Simulation summary

Formula; Symmetry; System; Functional; Remark; Core-level Nb 3d binding-energy shift (relative to Nb on W's site at charge -1) [eV]
2H-WS2; P63/mmc; Nb on W's site next to a vacancy of S, 2H polytype, at the measured lattice, charge -1, atom: Nb with 5 S at 2.42 to 2.44 Å and 2 W at 3.05 Å, part of the defect; HSE06 ΔSCF on r²SCAN geometries; such values missed their lab check, which had only other elements; 0.07